With WC, we obtain for α-lithium gallate an electron effective mass of 0.40 m0.